DFT results

r2SCAN run on La2RuAlO6 (space group R-3) finished: V/N = 11.7 Å³ per atom
SOGGA11 run on Ba6Au3AsP2 (space group Immm) finished: mixing energy relative to Ba2AuP and Ba2AuAs in the Fm-3m structure = 0.067 meV/atom
PBEsol run on BiSn2Pt9 (space group P4/mmm), neutral tin-on-platinum antisite defect (Sn_Pt) (site 3 of 4), periodic cell with 24 atoms finished: density of states within about 0.4 eV of the Fermi energy = 0.627 states/eV per atom
PBEsol run on Sn2Cu5Sc (space group P4/mmm), neutral copper vacancy defect (Vac_Cu) (13-fold site), periodic cell with 32 atoms finished: density of states within about 0.4 eV of the Fermi energy = 0.341 states/eV per atom